Simulation summary

Cd3Se2Te (Fdd2), (010) face, slab thickness = 6.6 Å
functional: mTASK
EA: 2.84 eV

rubidium cobalt hydride (Rb3CoH6) (Fm-3m), (110) face, slab thickness = 6.0 Å
functional: GGA-PBEsol
EA: 1.26 eV

radium strontium sulfide (RaSr2S3) (P-3m1), (10-10) face, slab thickness = 11.3 Å
functional: GGA-PBEsol
EA: 2.60 eV

rubidium potassium beryllium arsenide (Rb2K2BeAs2) (R-3m), (11-20) face, slab thickness = 14.2 Å
functional: GGA-PBEsol
EA: 2.30 eV